compound  system  theory  remark  minimum Al-O distance between adsorbate Al and surface O [Å]  largest-magnitude change in Al-C bond length on adsorption (signed) [Å]
AlEt3 adsorbed on amorphous SiO2 with 4.1 Si-CH3 per nm²  coverage 0.69 per nm², intact  r²SCAN+rVV10  one small patch, and a learned potential made the glass; at best metastable, as a reacted form is lower in r2SCAN+rVV10  2.10  0.026